First-principles data

compound  symmetry  case  method  remark  result
monoclinic ZrO₂  P2₁/c, no. 14  baddeleyite structure, axes a < b < c, β = 99°, in shear on (110) along [00-1], other stresses relaxed  HSE06 on r2SCAN geometries  on a coarse k-mesh that may miss the band edges  band gap at the r2SCAN maximum stress 5.26 eV
cubic SiC  F4̄3m, no. 216  in shear on (001) along [100], other stresses relaxed  DFT-r2SCAN  on a k-mesh that may miss the band edges  calculated E_g at 17.5% strain in shear 0.00 eV; calculated E_g at 21% strain in shear 0.00 eV; calculated E_g at 24.5% strain in shear 0.00 eV; calculated E_g at 28% strain in shear 0.00 eV; calculated E_g at 31.5% strain in shear 0.00 eV; calculated E_g at 35% strain in shear 0.00 eV